TASK gives Ni3Si in Pm-3m (remark: not checked against measurements) a ballistic conductance per area (across the (001) plane) of 0.267 ×10¹⁵ S/m², a ballistic conductance per area (across the (110) plane) of 0.299 ×10¹⁵ S/m², a ballistic conductance per area (across the (111) plane) of 0.302 ×10¹⁵ S/m² and a ballistic conductance per area (mean over all planes) of 0.293 ×10¹⁵ S/m².
transition-state theory on CCSD(T)//PBE0-D3(BJ) predicts that the gas-phase reaction SiH2(NMe2)2 → SiH3(NMe2) + MeN=CH2 (remark: not checked against measurements) has a log10 of the high-pressure rate constant in s⁻¹ (200 °C) of -20.1, a log10 of the high-pressure rate constant in s⁻¹ (300 °C) of -14.3 and a log10 of the high-pressure rate constant in s⁻¹ (400 °C) of -10.2.
r2SCAN predicts that an O atom (bonded to 3 In and 1 Zn; 3.01 Å from the defect) at an O vacancy holding one H (charge -1; as H on metal; the missing O was bonded to 1 In, 1 Ga and 2 Zn; nearest metals In at 1.4 Å, In at 2.1 Å, In at 2.1 Å, Zn at 3.0 Å and Ga at 3.4 Å) in amorphous In-Ga-Zn oxide (In:Ga:Zn = 4:2:3) (remark: not checked against measurements; a learned potential made the glass; metals trap two of the electrons, and in HSE06 such forms are almost never as stable as charge +1; without the cell's charged background, about 0.2 eV higher per unit of positive charge; with the core hole its sign may differ) has an initial-state O 1s binding-energy shift (relative to its element's mean in the defect-free film) of -0.61 eV and an initial-state O 1s binding-energy shift (relative to the same atom without the defect) of -0.46 eV.
optB88-vdW//r2SCAN+rVV10 predicts that butanoic acid adsorbed on clean (110) facet of Mo (cell footprint 1.12 nm²) (remark: not checked against measurements) has a molecular adsorption energy (negative if bound) of -1.84 eV.
harmonic transition-state theory on optB88-vdW//rev-vdW-DF2 gives the reaction chain-C6* → CCCC* + C2* on Al-terminated γ-TiAl(110) (chain-C6: a chain of bare carbon atoms) (remark: the same calculation in rev-vdW-DF2 missed its lab check on barriers) a log10 of the forward rate constant in s⁻¹ (200 °C) of 3.1, a log10 of the forward rate constant in s⁻¹ (300 °C) of 4.9, a log10 of the forward rate constant in s⁻¹ (400 °C) of 6.2 and a log10 of the backward rate constant in s⁻¹ (300 °C, per site at unit coverages) of 8.3.
transition-state theory on rev-vdW-DF2//r2SCAN+rVV10 gives the reaction aniline → NHPh* + H* (by N-H scission) on bare Ru(10-10) (0.92 nm² cell, gas at 10 Pa) (remark: this method missed its lab check on sticking probabilities; its electronic state is in doubt; r2SCAN+rVV10's magnetism here may be an artefact; with estimated vibrations) a log10 of the rate constant of the reaction from the adsorbed state in s⁻¹ (250 °C) of 5.9.
HISS predicts that a Be substitutional on Hf in baddeleyite-type HfO$_{2}$ (overall spin moment 0 μB when the defect charge is 0, 1 μB when it is -1, metastable arrangement when it is -1) (remark: it has rearranged away from the named sites; the same atoms are lower as another defect; a lower electronic state was found; one charge is never the lowest (negative U); such values missed their lab check) has a relaxation energy (charge 0, from the geometry of charge -1) of 3.83 eV and a relaxation energy (charge -1, from the geometry of charge 0) of 4.42 eV.
HSE06 predicts that a vacancy of B next to a vacancy of N in BN in F-43m (charge -1, spin 1/2, about Cs symmetry, nucleus: N with 3 B at 1.47 to 1.49 Å, 2.74 Å from the atom with the most spin, mean of 2 alike) has an isotropic ¹⁴N hyperfine coupling a of 12.7 MHz, an axial ¹⁴N hyperfine coupling b (A∥ = a + 2b) of 5.28 MHz, a quadrupole coupling eQVzz/h of ¹⁴N of -2.36 MHz, a field-gradient asymmetry η of 0.04, a net spin on the atom (in its Voronoi cell) of 0.094 electrons and a net s spin on the atom (in its PAW sphere) of 0.005 electrons.
detailed balance with unit sticking on rev-vdW-DF2 predicts that WO$_{2}$F$_{2}$ adsorbed on Si-terminated t-WSi$_{2}$(112) (remark: this method missed its lab check on binding energies) has a log10 of the desorption rate constant in s⁻¹ (200 °C) of -13.1, a log10 of the desorption rate constant in s⁻¹ (300 °C) of -7.7 and a log10 of the desorption rate constant in s⁻¹ (400 °C) of -3.9.
rev-vdW-DF2//r2SCAN+rVV10 gives the removal of one surface atom as TiCl3(g) on rearranged form of bare C54-TiSi2(001), after adsorbing 15.3 Cl per nm² (simulation cell with a 1.57 nm² cross-section parallel to the surface) (remark: not checked against measurements; a rebuilt layer, which a real surface needn't reach; an upper bound) a removal energy (at the easiest site found, with any ligands taken from the surface) of 2.13 eV.
r2SCAN + Landauer transport predicts that the Al-terminated θ-CuAl2(110) / 4 atomic planes of bcc W(110) / Al-terminated θ-CuAl2(110) junction (stack listed bottom to top, 4:11:4 surface unit cells, maximum strain 3%, twist between close-packed rows of successive crystals 14° then 14°) (remark: this method missed its lab check on sharp joins of pure metals; an idealized interface; may not be converged; a lower structure may exist) has a specific resistance of 4.27 fΩ m², a mean electron reflection probability of 79.1 % and a Landauer conductance per area of 0.1854 ×10¹⁵ S/m².
HSE06 on r2SCAN geometries gives an O atom (bonded to 1 Ga and 2 Zn; to 1 Ga and 3 Zn without the defect; 3.17 Å from the defect) at interstitial H (charge +1; as a hydroxyl; nearest metals Zn at 2.6 Å, Zn at 2.7 Å, Zn at 2.8 Å, Zn at 3.0 Å and Zn at 3.0 Å) in amorphous Ga-Zn oxide (Ga:Zn = 1:5) (remark: such values missed their lab check; a learned potential made the glass; includes a lasting rearrangement of the glass) a quadrupole coupling C_Q of ¹⁷O of 5.19 MHz.
a collision-limit estimate on CCSD(T)//PBE0-D3(BJ) gives the gas-phase reaction WF4Cl2 → WF3Cl2 + F (remark: not checked against measurements) a log10 of an upper bound on the high-pressure rate constant in s⁻¹ (200 °C) of -27.9, a log10 of an upper bound on the high-pressure rate constant in s⁻¹ (300 °C) of -19.8 and a log10 of an upper bound on the high-pressure rate constant in s⁻¹ (400 °C) of -14.1.
r2SCAN+rVV10 gives Ni adsorbed on free-standing monolayer 1T-ZrS$_{2}$ a most stable charge with Fermi level in mid gap of 0.00 e.
rev-vdW-DF2 gives N(CH$_{3}$)$_{3}$ adsorbed on Al$_{3}$Sc(111) exposing both Al and Sc atoms a shortest bond from adsorbate N to surface Sc of 2.50 Å and a C-N bond length within the adsorbate of 1.48 Å.
r2SCAN+rVV10 predicts that a full inhibitor layer of butanoic acid (bound by nPrCOOH + OH* → C4H7O2* + H2O) on methyl-functionalized amorphous SiO$_{2}$ (model of SiOCH) with 2.8 Si-CH$_{3}$/nm² and 1.4 OH/nm² (0.7 molecules per nm² in a 1.45 nm² surface cell) (remark: another form might fill its gaps; one patch of a glass that a learned potential made; the slab may have a lower form) has a mean length of the O-Si bonds to the surface of 1.66 Å, a mean Bader charge of a molecule's largest adsorbed fragment of -0.84 e and a change in the cell's dipole moment from the uninhibited surface (positive if its positive end points outward) of 0.27 e Å.